First-principles data

formula  space group  case  theory  result
Bi3AsTe6  R3m  interstitial phosphorus atom  the study of a defect (r2SCAN+rVV10, against HSE06's band edges)  defect's formation energy in mid-gap, under the growth that favours it 1.22 eV; interstitial's formation energy in mid-gap, from its element 1.22 eV
Ag2TiTe3  C2/m  interstitial hydrogen atom  the study of a defect (r2SCAN+rVV10, against HSE06's band edges)  defect's formation energy in mid-gap, under the growth that favours it 1.45 eV
Ag2S3  Fdd2  Sb on S's site  the study of a defect (r2SCAN+rVV10, against HSE06's band edges)  defect's formation energy in mid-gap, under the growth that favours it 0.09 eV
LuBi3O6  R-3  interstitial nickel atom  the study of a defect (r2SCAN, against HSE06's band edges)  defect's formation energy in mid-gap, under the growth that favours it 1.27 eV; interstitial's formation energy in mid-gap, from its element 1.08 eV
Bi2Mo3O12  P21/c  interstitial Al  the study of a defect (r2SCAN, against HSE06's band edges)  defect's formation energy in mid-gap, under the growth that favours it 0.51 eV; interstitial's formation energy in mid-gap, from its element -5.55 eV
AgCuCdSiTe4  I-4  rhodium-for-silicon substitution  the study of a defect (r2SCAN+rVV10, against HSE06's band edges)  defect's formation energy in mid-gap, under the growth that favours it 2.09 eV
rock-salt MgS  Fm-3m  selenium-for-sulfur substitution  the study of a defect (r2SCAN, against HSE06's band edges, with one trapped carrier's self-interaction removed)  defect's formation energy in mid-gap, under the growth that favours it 0.13 eV
ordered Ga0.75Al0.25P  P-43m  germanium-for-phosphorus substitution  the study of a defect (r2SCAN, against HSE06's band edges)  defect's formation energy in mid-gap, under the growth that favours it 0.57 eV
Ag3SbSe4  I-42m  interstitial hydrogen atom  the study of a defect (r2SCAN, against HSE06's band edges)  defect's formation energy in mid-gap, under the growth that favours it 1.01 eV
Zn4Te3Se  P-43m  interstitial Li  the study of a defect (r2SCAN+rVV10, against HSE06's band edges)  defect's formation energy in mid-gap, under the growth that favours it 0.48 eV; interstitial's formation energy in mid-gap, from its element -0.82 eV
CuIn3As2Se2  P-4m2  interstitial hydrogen atom  the study of a defect (r2SCAN+rVV10, against HSE06's band edges)  defect's formation energy in mid-gap, under the growth that favours it 1.22 eV
weberite-type La3TaO7  Cmcm  Na on La's site  the study of a defect (r2SCAN, against HSE06's band edges)  defect's formation energy in mid-gap, under the growth that favours it 0.01 eV
MgCdSi2P4  I-4  interstitial chlorine atom  the study of a defect (r2SCAN, against HSE06's band edges, with one trapped carrier's self-interaction removed)  defect's formation energy in mid-gap, under the growth that favours it 3.49 eV; interstitial's formation energy in mid-gap, from its element 1.07 eV
Mg3Se2S  Cc  Ag on Mg's site  the study of a defect (r2SCAN+rVV10, against HSE06's band edges, with one trapped carrier's self-interaction removed)  defect's formation energy in mid-gap, under the growth that favours it 0.60 eV
SiSeS  P21/c  phosphorus-for-silicon substitution  the study of a defect (r2SCAN+rVV10, against HSE06's band edges)  defect's formation energy in mid-gap, under the growth that favours it 1.02 eV
4H-SiC  P63mc  S on Si's site  the study of a defect (r2SCAN, against HSE06's band edges)  defect's formation energy in mid-gap, under the growth that favours it 4.85 eV; defect's formation energy in mid-gap on its cheapest site, under the growth that favours it 4.85 eV
ordered MgSe0.75S0.25  R3m  interstitial arsenic atom  the study of a defect (r2SCAN+rVV10, against HSE06's band edges)  defect's formation energy in mid-gap, under the growth that favours it 2.88 eV; interstitial's formation energy in mid-gap, from its element 2.88 eV
GaGeO3  P-31m  magnesium-for-gallium substitution  the study of a defect (r2SCAN, against HSE06's band edges, with one trapped carrier's self-interaction removed)  defect's formation energy in mid-gap, under the growth that favours it 1.24 eV
zinc-blende InAs  F-43m  lithium-for-indium substitution  the study of a defect (r2SCAN+rVV10, against HSE06's band edges)  defect's formation energy in mid-gap, under the growth that favours it 1.70 eV
ordered Sb2Se2.625S0.375  P-1  strontium-for-antimony substitution  the study of a defect (r2SCAN+rVV10, against HSE06's band edges)  defect's formation energy in mid-gap, under the growth that favours it 0.49 eV
Ac(CN2)Cl  P21/m  missing chlorine atom  the study of a defect (r2SCAN+rVV10, against HSE06's band edges)  defect's formation energy in mid-gap, under the growth that favours it 0.37 eV
CaIrO3-type MgGeO3  -  scandium-for-magnesium substitution  the study of a defect (r2SCAN, against HSE06's band edges, with one trapped carrier's self-interaction removed)  defect's formation energy in mid-gap, under the growth that favours it -0.72 eV; defect's formation energy in mid-gap on its cheapest site, under the growth that favours it -0.72 eV
In3GaO6  Ia-3  interstitial Ag  the study of a defect (r2SCAN, against HSE06's band edges)  defect's formation energy in mid-gap, under the growth that favours it 2.15 eV; mid-gap cost of interstitial Ag from its element 2.15 eV
InAsSe3  Cmc21  interstitial hydrogen atom  the study of a defect (r2SCAN+rVV10, against HSE06's band edges)  defect's formation energy in mid-gap, under the growth that favours it 1.21 eV
Cu3POSe3  Cm  silicon-for-phosphorus substitution  the study of a defect (r2SCAN, against HSE06's band edges)  defect's formation energy in mid-gap, under the growth that favours it 2.84 eV
SrAu2O4  I41/a  manganese-for-strontium substitution  the study of a defect (r2SCAN, against HSE06's band edges)  defect's formation energy in mid-gap, under the growth that favours it 4.35 eV
ordered Hf0.25Zr0.75O2  I-42m  interstitial magnesium atom  the study of a defect (r2SCAN, against HSE06's band edges, with one trapped carrier's self-interaction removed)  defect's formation energy in mid-gap, under the growth that favours it -0.11 eV; interstitial's formation energy in mid-gap, from its element -0.64 eV
MgC20N2F28  P-1  sodium-for-magnesium substitution  the study of a defect (r2SCAN+rVV10, against HSE06's band edges)  defect's formation energy in mid-gap, under the growth that favours it -1.80 eV
orthorhombic CaGeO3 perovskite  -  interstitial nitrogen atom  the study of a defect (r2SCAN, against HSE06's band edges)  defect's formation energy in mid-gap, under the growth that favours it 6.50 eV; interstitial's formation energy in mid-gap, from its element 5.47 eV
hexagonal ZnTiO3  -  lithium-for-zinc substitution  the study of a defect (r2SCAN, against HSE06's band edges)  defect's formation energy in mid-gap, under the growth that favours it 0.25 eV
BaTi6O13  P-1  Tl on Ti's site  the study of a defect (r2SCAN, against HSE06's band edges)  defect's formation energy in mid-gap, under the growth that favours it 2.02 eV
K2NiF4-type Ca2SiO4  I4/mmm  interstitial phosphorus atom  the study of a defect (r2SCAN, against HSE06's band edges)  defect's formation energy in mid-gap, under the growth that favours it 6.60 eV; interstitial's formation energy in mid-gap, from its element 6.24 eV